1. GaN(0001) surface with 3/4 of the topmost Ga atoms terminated by NH₂ and the remaining 1/4 by NH₃, surface N atom (bonded to 3 H and Ga; donating 2 H bonds to N, donating an H bond to O; 0.1 Å below the adsorbate-free surface's top heavy atom) beside reacted HCOOH (split into CHO2 (with no bond to the surface) and H (on N)), coverage 0.95 × 10¹⁴ cm⁻²: r²SCAN ΔSCF on r²SCAN+rVV10 geometries (remark: its lab check passed, but had no case like this; the slab has an unscreened polarization field; other products may be lower) final-state (screening) part of the N 1s shift (relative to the substrate's own line) 1.51 eV